First-principles data

monoclinic Ge2SeTe (space group No. 8), (010) surface, 4.0-Å-thick slab / LAK / E_vac − E_VBM: 5.03 eV
orthorhombic Ba4BiI5 (space group No. 71), (100) surface, 5.2-Å-thick slab / r2SCAN / E_vac − E_VBM: 3.82 eV
orthorhombic SrMgH4 (space group No. 36), (010) surface, 6.6-Å-thick slab / HSE06 / E_vac − E_VBM: 5.94 eV
trigonal Ca2PbBr6 (space group No. 162), (10-10) surface, 18.9-Å-thick slab / SG4 / E_vac − E_VBM: 6.22 eV
tetragonal lithium oxide (Li2O) (space group No. 136), (001) surface, 4.6-Å-thick slab / HISS / E_vac − E_VBM: 6.18 eV
orthorhombic CdZn4S3Te2 (space group No. 44), (010) surface, 8.1-Å-thick slab / r2SCAN / E_vac − E_VBM: 5.09 eV
hexagonal cesium manganese bromide (CsMnBr3) (space group No. 194), (10-10) surface, 6.5-Å-thick slab / HISS (remark: not the ground state) / E_vac − E_VBM: 6.41 eV
tetragonal NaBGeO4 (space group No. 82), (100) surface, 4.8-Å-thick slab / vdW-DF-cx / E_vac − E_VBM: 5.79 eV
tetragonal KTlCl4 (space group No. 88), (001) surface, 15.1-Å-thick slab / r2SCAN / E_vac − E_VBM: 8.03 eV
orthorhombic Fr2TeS2 (space group No. 36), (110) surface, 6.4-Å-thick slab / TASK / E_vac − E_VBM: 3.11 eV
trigonal HfZr2SiC4 (space group No. 156), (11-20) surface, 6.9-Å-thick slab / PBEsol / E_vac − E_VBM: 3.24 eV
trigonal SbTeBr (space group No. 156), nanosheet, 1L / HSE12 (remark: doubtful) / E_vac − E_VBM: 6.86 eV